Simulation summary

We ran DFT-PBEsol on PbZn<sub>2</sub>Pt<sub>6</sub>Sb<sub>3</sub> (Pm) and found that its bulk modulus B is 129 GPa.

We ran DFT-PBEsol on Ni<sub>4</sub>GdAs<sub>2</sub> (P4<sub>2</sub>/mnm) and found that its bulk modulus B is 164 GPa.

We ran MACE-MPA-0+D3(BJ) (machine-learned potential) on Ga<sub>4</sub>In<sub>2</sub>Te<sub>3</sub>Se<sub>3</sub> (Cm) and found that its bulk modulus B is 27 GPa.

We ran DFT (LDA) on AlSc<sub>3</sub>N<sub>4</sub> (P-43m) and found that its bulk modulus B is 166 GPa.

We ran PET-OMat-S (machine-learned potential) on Ni3Sb (I4/mmm) and found that its bulk modulus B is 166 GPa.

We ran DFT-PBEsol on Cu<sub>3</sub>Ni<sub>8</sub> (C2/m) and found that its bulk modulus B is 212 GPa.

We ran SevenNet-l3i5 (machine-learned potential) on Zr<sub>3</sub>Hf<sub>5</sub>N<sub>8</sub> (P2/m) and found that its bulk modulus B is 255 GPa.

We ran DFT-PBEsol on CuAuNi<sub>2</sub> (I-4m2) and found that its bulk modulus B is 198 GPa.

When W<sub>5</sub>Nb<sub>2</sub>Ta<sub>3</sub> (P2/m) is calculated with DFT-PBEsol, the bulk modulus B is 257 GPa.

When Ni<sub>2</sub>PtCo (I4/mmm) is calculated with EAM (force field), the bulk modulus B is 204 GPa.

When SnBe<sub>2</sub>SiSb<sub>3</sub>As (P1) is calculated with DFT-PBEsol, the bulk modulus B is 60 GPa.

When LaPo (Fm-3m) is calculated with DFT-r2SCAN, the bulk modulus B is 51 GPa.

When Rh5Pt3 (P4/mmm) is calculated with DFT-PBEsol, the bulk modulus B is 293 GPa.

We ran DFT-PBEsol on CuBaTeO<sub>6</sub> (P312) and found that its bulk modulus B is 91 GPa.

We ran PET-OMat-S (machine-learned potential) on RhFe<sub>7</sub>Mn<sub>4</sub>Si<sub>4</sub> (P-43m) and found that its bulk modulus B is 259 GPa.

We ran PET-MAD-S 1.6 (machine-learned potential) on In<sub>3</sub>Y<sub>4</sub>Mg (I4/mmm) and found that its bulk modulus B is 53 GPa.

When Y4PoTe3 (Pm-3m) is calculated with DFT-PBEsol, the bulk modulus B is 66 GPa.

We ran MEAM (force field) on L12 Ni<sub>3</sub>Cr (Pm-3m) and found that its bulk modulus B is 189 GPa.

When GaAlAu<sub>4</sub>Y<sub>6</sub> (I4/mmm) is calculated with DFT-PBEsol, the bulk modulus B is 85 GPa.

When ZrSc<sub>5</sub>P<sub>6</sub> (C2/m) is calculated with DFT-PBEsol, the bulk modulus B is 111 GPa.

We ran DFT-PBEsol on Bi<sub>2</sub>CaF<sub>8</sub> (I4/mmm) and found that its bulk modulus B is 65 GPa.

We ran DFT-r2SCAN on SnCaSe<sub>2</sub> (P4/mmm) and found that its bulk modulus B is 53 GPa.

We ran PET-MAD-S 1.6 (machine-learned potential) on Ga<sub>3</sub>AlLu<sub>4</sub>C<sub>4</sub> (Cm) and found that its bulk modulus B is 109 GPa.

We ran DFT-PBEsol on AgTaHf (P4/nmm) and found that its bulk modulus B is 152 GPa.

When Zn2Ga2N2SO (Pm) is calculated with DFT-PBEsol, the bulk modulus B is 133 GPa.

When Ga<sub>8</sub>N<sub>3</sub>As<sub>4</sub>Sb (P3m1) is calculated with DFT-PBEsol, the bulk modulus B is 81 GPa.

When Co2Si3Ge (Pn-3m) is calculated with DFT-r2SCAN, the bulk modulus B is 187 GPa.

When Co3Ni3Cu4 (P3m1) is calculated with MACE-MPA-0 (machine-learned potential), the bulk modulus B is 167 GPa.

We ran PET-OMAD-S (machine-learned potential) on Ru4CuAl5 (P4/mmm) and found that its bulk modulus B is 183 GPa.

When Bi<sub>4</sub>UY<sub>3</sub> (Pm-3m) is calculated with DFT-r2SCAN, the bulk modulus B is 57 GPa.

We ran EAM (force field) on Cu<sub>4</sub>MoTaTi<sub>6</sub> (I4/mmm) (remark: doubtful: it relaxed to a cell whose proportions differ from the given one's by over 8%) and found that its bulk modulus B is 127 GPa.

When PdLa<sub>4</sub>PS<sub>2</sub> (P2/m) is calculated with DFT-HSE06, the bulk modulus B is 75 GPa.